First-principles data

We ran HISS on N on C's site near the interface of nitrided SiO2 on the polar faces of 4H-SiC (1.4 Å into 4H-SiC from interface 1, Si face (0001) of 4H-SiC against nitrided SiO$_{2}$) (remark: one site in one model; a metastable level in HSE06; the same calculation in HSE06 missed its lab check) and found that its thermodynamic transition level ε(0/-1) relative to the 4H-SiC valence band maximum is 3.35 eV. When an O vacancy–H complex in the interface region of Al$_{2}$O$_{3}$ on 4H-SiC(0001) (depth 0.8 Å from interface 1 into amorphous Al$_{2}$O$_{3}$, 4H-SiC Si face (0001)) is calculated with HSE06 (remark: one site in one model; one charge is only metastable; the passivant doesn't stay bonded at the defect; this method missed its lab check), the thermodynamic transition level ε(+2/+1) relative to the 4H-SiC valence band maximum is -0.29 eV.